{"formula": "alpha-gallium nitride", "case": "pair made of an arsenic dopant on a nitrogen site and a cadmium dopant on a gallium site, ground-state configuration in each charge state", "xc": "r2SCAN", "remark": "the pair may not be bound; not checked against measurements", "lowest principal elastic dipole moment at charge -1 and EF = Ev (positive sign: defect expands the lattice) [eV]": 29.5, "intermediate principal component of the defect elastic dipole in charge state -1, Fermi energy at the valence-band maximum, positive for a defect that expands the host [eV]": 31.3, "maximum eigenvalue of the elastic dipole tensor Pij for q = -1 and EF = E_VBM (positive = expansive) [eV]": 31.3}
{"formula": "β-Ga2O3", "sg": "C2/m", "case": "F on O's site next to Zn on Ga's site, in its lowest form at each charge", "xc": "DD-r²SCAN", "remark": "not checked against measurements", "minimum principal component of the elastic dipole tensor for q = 0 (positive = expansive) [eV]": 2.6, "intermediate eigenvalue of the elastic dipole tensor in charge state 0 (positive for lattice expansion) [eV]": 3.8, "P1 in the 0 charge state (elastic dipole principal values ordered P1 ≥ P2 ≥ P3, positive for dilatation of the crystal) [eV]": 4.4}
{"formula": "bixbyite In2O3", "sg": "Ia-3", "case": "Mo on In's site next to N on O's site, in its lowest form at each charge", "xc": "HSE06", "remark": "the supercell may bias an open shell's anisotropy; not checked against measurements", "lowest principal elastic dipole moment at charge +1 and EF = Ev (positive sign: defect expands the lattice) [eV]": -5.3, "intermediate principal component of the defect elastic dipole in charge state +1, Fermi energy at the valence-band maximum, positive for a defect that expands the host [eV]": -4.1, "maximum eigenvalue of the elastic dipole tensor Pij for q = +1 and EF = E_VBM (positive = expansive) [eV]": -2.9}
{"formula": "theta-Al2O3", "sg": "C2/m", "case": "Y on Al's site next to a vacancy of Al, in the lowest form on its migration path", "xc": "r2SCAN", "remark": "a rival form or path lies close; not checked against measurements", "lowest principal elastic dipole moment at charge -3 and EF = Ev (positive sign: defect expands the lattice) [eV]": -7.1, "intermediate principal component of the defect elastic dipole in charge state -3, Fermi energy at the valence-band maximum, positive for a defect that expands the host [eV]": 19.6, "maximum eigenvalue of the elastic dipole tensor Pij for q = -3 and EF = E_VBM (positive = expansive) [eV]": 30.8}
{"formula": "diamond cubic silicon", "sg": "Fd-3m", "case": "sulfur–vacancy pair, ground-state configuration in each charge state", "xc": "HSE06", "lowest principal elastic dipole moment at charge -1 and EF = Ev (positive sign: defect expands the lattice) [eV]": -20.5, "intermediate principal component of the defect elastic dipole in charge state -1, Fermi energy at the valence-band maximum, positive for a defect that expands the host [eV]": -9.4, "maximum eigenvalue of the elastic dipole tensor Pij for q = -1 and EF = E_VBM (positive = expansive) [eV]": -5.1}
{"formula": "monoclinic HfO2", "sg": "P21/c", "case": "In on Hf's site next to Ti on Hf's site, in its lowest form at each charge", "xc": "HSE06", "remark": "the pair may not be bound; the supercell may bias an open shell's anisotropy; not checked against measurements", "lowest principal elastic dipole moment at charge -3 and EF = Ev (positive sign: defect expands the lattice) [eV]": 4.3, "intermediate principal component of the defect elastic dipole in charge state -3, Fermi energy at the valence-band maximum, positive for a defect that expands the host [eV]": 6.0, "maximum eigenvalue of the elastic dipole tensor Pij for q = -3 and EF = E_VBM (positive = expansive) [eV]": 18.8}
{"formula": "zircon (ZrSiO4)", "case": "iron interstitial, in the lowest-energy configuration along its migration path", "xc": "r2SCAN", "remark": "the supercell may bias an open shell's anisotropy; not checked against measurements", "lowest principal elastic dipole moment at charge +3 and EF = Ev (positive sign: defect expands the lattice) [eV]": 12.1, "intermediate principal component of the defect elastic dipole in charge state +3, Fermi energy at the valence-band maximum, positive for a defect that expands the host [eV]": 13.5, "maximum eigenvalue of the elastic dipole tensor Pij for q = +3 and EF = E_VBM (positive = expansive) [eV]": 23.0}
{"formula": "cubic Sc2O3", "sg": "Ia-3", "case": "Al on Sc's site next to N on O's site, in its lowest form at each charge", "xc": "r2SCAN", "remark": "the pair may not be bound; not checked against measurements", "lowest principal elastic dipole moment at charge -1 and EF = Ev (positive sign: defect expands the lattice) [eV]": -6.7, "intermediate principal component of the defect elastic dipole in charge state -1, Fermi energy at the valence-band maximum, positive for a defect that expands the host [eV]": -6.3, "maximum eigenvalue of the elastic dipole tensor Pij for q = -1 and EF = E_VBM (positive = expansive) [eV]": -3.5}
{"formula": "4H-silicon carbide", "case": "pair made of a boron dopant on a silicon site and a beryllium dopant on a silicon site, ground-state configuration in each charge state", "xc": "HSE06", "remark": "the pair may not be bound; not checked against measurements", "lowest principal elastic dipole moment at charge -2 and EF = Ev (positive sign: defect expands the lattice) [eV]": -12.3, "intermediate principal component of the defect elastic dipole in charge state -2, Fermi energy at the valence-band maximum, positive for a defect that expands the host [eV]": -10.5, "maximum eigenvalue of the elastic dipole tensor Pij for q = -2 and EF = E_VBM (positive = expansive) [eV]": -3.2}
{"formula": "magnesium oxide", "sg": "Fm-3m", "case": "pair made of a lithium dopant on a magnesium site and a titanium dopant on a magnesium site, ground-state configuration in each charge state", "xc": "HSE06", "remark": "the supercell may bias an open shell's anisotropy; not checked against measurements", "lowest principal elastic dipole moment at charge -1 and EF = Ev (positive sign: defect expands the lattice) [eV]": 3.1, "intermediate principal component of the defect elastic dipole in charge state -1, Fermi energy at the valence-band maximum, positive for a defect that expands the host [eV]": 3.5, "maximum eigenvalue of the elastic dipole tensor Pij for q = -1 and EF = E_VBM (positive = expansive) [eV]": 5.5}
{"formula": "ordered Hf0.5Zr0.5O2", "sg": "Pc", "case": "pair made of a silicon dopant on a hafnium site and a tungsten dopant on a hafnium site, ordered alloy, lowest-energy configuration for each charge state", "xc": "DD-r²SCAN", "remark": "the supercell may bias an open shell's anisotropy; not checked against measurements", "lowest principal elastic dipole moment at charge +1 and EF = Ev (positive sign: defect expands the lattice) [eV]": -14.9, "intermediate principal component of the defect elastic dipole in charge state +1, Fermi energy at the valence-band maximum, positive for a defect that expands the host [eV]": -4.6, "maximum eigenvalue of the elastic dipole tensor Pij for q = +1 and EF = E_VBM (positive = expansive) [eV]": 6.6}
{"formula": "wurtzite aluminum nitride", "case": "pair made of a germanium dopant on an aluminum site and a magnesium dopant on an aluminum site, ground-state configuration in each charge state", "xc": "DD-r²SCAN", "remark": "not checked against measurements", "minimum principal component of the elastic dipole tensor for q = 0 (positive = expansive) [eV]": 6.1, "intermediate eigenvalue of the elastic dipole tensor in charge state 0 (positive for lattice expansion) [eV]": 6.7, "P1 in the 0 charge state (elastic dipole principal values ordered P1 ≥ P2 ≥ P3, positive for dilatation of the crystal) [eV]": 7.4}
{"formula": "HfSiO4", "sg": "I41/amd", "case": "interstitial Zr, in the lowest form on its migration path", "xc": "r2SCAN", "remark": "not checked against measurements", "lowest principal elastic dipole moment at charge +2 and EF = Ev (positive sign: defect expands the lattice) [eV]": 8.3, "intermediate principal component of the defect elastic dipole in charge state +2, Fermi energy at the valence-band maximum, positive for a defect that expands the host [eV]": 23.4, "maximum eigenvalue of the elastic dipole tensor Pij for q = +2 and EF = E_VBM (positive = expansive) [eV]": 32.8}
{"formula": "carbon", "sg": "Fd-3m", "case": "pair made of a substitutional germanium atom and a substitutional nitrogen atom, ground-state configuration in each charge state", "xc": "HSE06", "lowest principal elastic dipole moment at charge +1 and EF = Ev (positive sign: defect expands the lattice) [eV]": 28.3, "intermediate principal component of the defect elastic dipole in charge state +1, Fermi energy at the valence-band maximum, positive for a defect that expands the host [eV]": 31.3, "maximum eigenvalue of the elastic dipole tensor Pij for q = +1 and EF = E_VBM (positive = expansive) [eV]": 31.3}
{"formula": "rutile germanium dioxide", "case": "pair made of a gallium dopant on a germanium site and a silicon dopant on a germanium site, ground-state configuration in each charge state", "xc": "DD-r²SCAN", "remark": "not checked against measurements", "lowest principal elastic dipole moment at charge -1 and EF = Ev (positive sign: defect expands the lattice) [eV]": -4.4, "intermediate principal component of the defect elastic dipole in charge state -1, Fermi energy at the valence-band maximum, positive for a defect that expands the host [eV]": -3.7, "maximum eigenvalue of the elastic dipole tensor Pij for q = -1 and EF = E_VBM (positive = expansive) [eV]": 0.2}
{"formula": "zinc-blende ZnSe", "sg": "F-43m", "case": "Li on Zn's site next to a vacancy of Se, in its lowest form at each charge", "xc": "HSE06", "remark": "not checked against measurements", "lowest principal elastic dipole moment at charge -1 and EF = Ev (positive sign: defect expands the lattice) [eV]": -10.9, "intermediate principal component of the defect elastic dipole in charge state -1, Fermi energy at the valence-band maximum, positive for a defect that expands the host [eV]": -5.7, "maximum eigenvalue of the elastic dipole tensor Pij for q = -1 and EF = E_VBM (positive = expansive) [eV]": -4.1}